* tetragonal SnSi<sub>2</sub>Ge<sub>3</sub> (I-4m2), (100) facet, 4.1 Å film, hydrogen-capped: HSE06 computed E<sub>gap</sub> 2.20 eV